Calculated properties

InGaZnO4 (amorphous, quench rate = 270 K/ps), O atom (bonded to 2 In, 1 Ga and 1 Zn; 2.93 Å from the defect) at interstitial H (charge -1; as H on metal; nearest metals Zn at 1.6 Å, In at 1.9 Å, Zn at 2.9 Å, In at 3.1 Å and Ga at 3.2 Å) / DFT-r2SCAN (remark: not checked against measurements; a learned potential made the glass; usually not the lowest form at this charge; without the cell's charged background, about 0.2 eV higher per unit of positive charge; with the core hole its sign may differ) / O 1s binding energy shift in the initial-state approximation, relative to the O mean in the pristine film -0.05 eV / defect-induced initial-state shift in the O 1s binding energy of the same atom -0.10 eV